DFT results

Calculations on the barium cadmium oxide BaCdO₂ (space group P4/nmm, #129) with r2SCAN yield a median optical excitation energy of 7.237 eV. With PBEsol, we obtain for ScInSe₂O₈ (space group P-3m1, #164) a median optical excitation energy of 6.944 eV. With HSE06+BSE, we obtain for the sodium lithium actinium phosphide NaLi₂AcP₂ (space group P-3m1, #164) a median optical excitation energy of 4.000 eV. Calculations on Sn₃Cl₂Br₄ (space group P-3m1, #164) with HSE06+BSE yield a median optical excitation energy of 4.687 eV. Calculations on ZnO (space group P3m1) with LAK yield a median optical excitation energy of 8.691 eV. With HSE06, we obtain for PbTiO₃ (lead titanate) (space group R-3c, #167) a median optical excitation energy of 6.999 eV. Calculations on the lithium silver chromium oxide LiAgCrO₄ (space group I-4, #82) with r2SCAN yield a median optical excitation energy of 4.463 eV. Calculations on wurtz-stannite copper zinc silicon sulfide with r2SCAN yield a median optical excitation energy of 6.162 eV. With r2SCAN, we obtain for the calcium lanthanum lead oxide CaLa₂PbO₆ (space group R-3, #148) a median optical excitation energy of 7.968 eV. Calculations on BaLa2Nb2O9 (space group I4/mmm) with rev-vdW-DF2 yield a median optical excitation energy of 7.097 eV. Calculations on 2H-tungsten ditelluride (at 4 gigapascals) with TM yield a median optical excitation energy of 3.391 eV. Calculations on the barium nickel chloride BaNiCl₆ (space group R-3m, #166) (at 1 gigapascals) with BEEF-vdW yield a median optical excitation energy of 1.281 eV. Calculations on SrNb₂O₆ (strontium metaniobate) (space group P-31m, #162) with MN12-L yield a median optical excitation energy of 8.445 eV. Calculations on the magnesium beryllium zinc sulfide MgBeZn₂S₄ (space group I-42m, #121) with HLE16 yield a median optical excitation energy of 7.967 eV. With PBEsol, we obtain for BeCu₂GeS₄ (space group I-4, #82) (-1% equibiaxial strain in (001)) a median optical excitation energy of 4.532 eV, an energy relative to the unstrained structure of 1.382 meV atom⁻¹ and a ⟨σ∥⟩ (tension positive) of -1.235 GPa. With PBEsol, we obtain for the lanthanum aluminum gallium oxide La₂AlGaO₆ (space group R-3, #148) a median optical excitation energy of 8.587 eV.